Computed values

| Compound | Space group | Case | Functional | Remark | Result | measured |
|---|---|---|---|---|---|---|
| lanthanum tungsten nitride (LaWN$_{3}$) | R3c | - | strained cells' levels (r²SCAN, without spin-orbit coupling) | - | electrons' deformation potential 5.2 eV | - |
| intermetallic ZrCr$_{2}$ | Cmcm | - | r²SCAN | - | density 6.50 g/cm³; energy above competing phases 127 meV/atom; cohesive energy 4.09 eV/atom; states at Fermi level 0.75 per eV per atom | ZrCr2 (phase not stated): density 6.8 g/cm³ |
| intermetallic Ti$_{3}$Mo$_{2}$ | I4/mmm | - | r²SCAN+rVV10 | - | energy of formation -0.02 eV/atom | - |
| Y$_{4}$N$_{3}$ (yttrium nitride) | R$\bar{3}$m | - | r²SCAN | - | resistivity at 300 K of a square wire 8 nm wide in r2SCAN, with any correction for spin-orbit coupling 42.5 μΩ cm; Drude lifetime of the electrons at 300 K in r2SCAN, with any correction for spin-orbit coupling 20.4 fs; phonon-limited resistivity at 77 K by Ziman's formula 2.26 μΩ cm; plasma energy in r2SCAN, with any correction for spin-orbit coupling 2.84 eV; rise of the phonon-limited resistivity with temperature at 300 K in r2SCAN, with any correction for spin-orbit coupling 0.437 % per K; ratio of the highest to the lowest resistivity by direction in r2SCAN, with any correction for spin-orbit coupling 6.03 | - |
| sodium triniobate (NaNb$_{3}$O$_{8}$) | P2$_{1}$/c | - | r²SCAN, Reuss's bound at 300 K | - | Reuss bulk modulus at 300 K by r2SCAN 98.4 GPa | - |
| Cr4ZnGaC2 | P-6m2 | no spin | r²SCAN | - | density 7.00 g/cm³; cohesive energy 4.15 eV/atom; states at Fermi level 0.644 per eV per atom | - |
| BaW$_{2}$O$_{6}$ (barium tungsten oxide) | C2/m | - | r²SCANh | - | electronic permittivity 4.40; lowest optical vibration at Γ 84 cm⁻¹; highest vibration at Γ, with the longitudinal shift 815 cm⁻¹ | - |
| Tb$_{4}$Se$_{5}$ (terbium selenide) | I4/m | - | r²SCAN+rVV10 | 4f moments left out | net moment 0.00 μB/atom | - |
| Sc$_{2}$CSb | P6$_{3}$/mmc | (10$\bar{1}$1) face | r²SCAN | - | surface energy 1.19 J/m2 | - |
| Ba2Bi3 | Immm | - | G0W0@r²SCAN | - | narrowing of the bands at the Fermi level by G0W0 from r2SCAN -4 %; occupied bandwidth by G0W0 from r2SCAN 4.09 eV; quasiparticle weight Z at the Fermi level by G0W0 from r2SCAN 0.70 | - |
| Ta$_{8}$B$_{11}$ (tantalum boride) | Imm2 | - | r²SCAN | - | density 13.21 g/cm³; energy above competing phases 18 meV/atom; cohesive energy 7.74 eV/atom; states at Fermi level 0.23 per eV per atom | - |
| rock-salt barium telluride | Fm$\bar{3}$m | - | PBEsol | - | density 5.26 g/cm³; energy above competing phases -260 meV/atom | density 5.13 g/cm³ (298 K) |
| calcium orthogermanate (Ca$_{2}$GeO$_{4}$) | Pnma | (011) face | r²SCAN | - | surface energy 1.17 J/m2 | - |
| Sc$_{2}$Ti$_{2}$O$_{7}$ (scandium titanium oxide) | C2/m | - | r²SCAN+U+rVV10 | - | shear modulus 51 GPa; Young's modulus 136 GPa | - |
| Ti2Se3S3 | Pm | - | r²SCAN+rVV10 | - | bulk modulus 39 GPa | - |
| Pb2OSe | P4/nmm | - | G0W0@r²SCAN (with r²SCAN's spin-orbit coupling added) | - | calculated least direct gap by G0W0 with spin-orbit coupling 1.36 eV; calculated excess of the least direct gap over the band gap by G0W0 with spin-orbit coupling 0.00 eV | - |
| MgRh$_{2}$P (magnesium rhodium phosphide) | Cmcm | - | r²SCAN | - | energy of formation -0.74 eV/atom | - |
| BaRh$_{6}$B$_{4}$ (barium rhodium boride) | P6/mmm | - | fully quasi-harmonic phonons in HSE06 (with r²SCAN's k-mesh correction) | - | mean linear thermal expansion at 300 K in the full quasi-harmonic approximation by HSE06 8.0 10⁻⁶/K | - |
| MgZn$_{2}$Se$_{3}$ (magnesium zinc selenide) | Cc | - | r²SCAN | - | density 4.54 g/cm³; energy above competing phases 13 meV/atom; cohesive energy 3.09 eV/atom | - |
| YVO4 | I41/amd | (310) surface | r²SCAN+rVV10 | - | surface energy 0.97 J/m2 | - |
| Li$_{2}$HfS$_{3}$ (lithium hafnium sulfide) | C2/m | (001) face | r²SCAN | - | surface energy 0.45 J/m2 | - |
| AgCd2AlS4 | I-42m | - | r²SCAN+rVV10 | - | density 4.41 g/cm³; energy above competing phases 0 meV/atom; cohesive energy 3.58 eV/atom | - |
| LaZnPO | P4/nmm | temperature: 300 | Boltzmann equation in PET-MAD, on a structure that the potential relaxed and DFT didn't | - | mean lattice thermal conductivity at 300 K by the Boltzmann equation in a learned potential 8.33 W/(m K); lattice thermal conductivity in its best direction at 300 K by the Boltzmann equation in a learned potential 10.52 W/(m K); lattice thermal conductivity in its worst direction at 300 K by the Boltzmann equation in a learned potential 3.96 W/(m K); ratio of the best direction's lattice thermal conductivity to the worst's at 300 K by the Boltzmann equation in a learned potential 2.66; mean lattice thermal conductivity with one isotope of each element at 300 K by the Boltzmann equation in a learned potential 8.47 W/(m K); mean width of the phonons, as a share of their frequency, at 300 K by the Boltzmann equation in a learned potential 1.81 % | - |
| Cs$_{2}$CdTe$_{2}$ (cesium cadmium telluride) | Ibam | - | HSE06 | - | volume 46.6 Å³/atom | - |